Simulation summary

Q: What does HISS give for hydrogen interstitial near the heterointerface of an amorphous HfO$_2$ film on amorphous In$_3$GaZn$_2$O$_8$ (depth of 3.6 Å in amorphous In$_3$GaZn$_2$O$_8$ from interface 2, 1 O neighbor(s) in charge state +1, 1 In neighbor(s) in charge state -1) (remark: one site in one model; one charge is only metastable; the glass itself may hold the carrier; the same calculation in HSE06 missed its lab check)?
A: The E$_t$ − E$_v$ (+1/-1), a-In$_3$GaZn$_2$O$_8$ is 3.97 eV.

Task: estimate the HSE06 result for N-decorated O vacancy near the interface of amorphous Al$_2$O$_3$ on amorphous In$_3$GaZn$_2$O$_8$ (in the amorphous In$_3$GaZn$_2$O$_8$, 0.6 Å away from interface 2) (remark: one site in one model; the glass itself may hold the carrier; includes a wider rearrangement of the stack; this method missed its lab check).
Answer: E$_t$ − E$_v$ (+3/+1), a-In$_3$GaZn$_2$O$_8$ 1.45 eV and E$_t$ − E$_v$ (+3/0), a-In$_3$GaZn$_2$O$_8$ 1.52 eV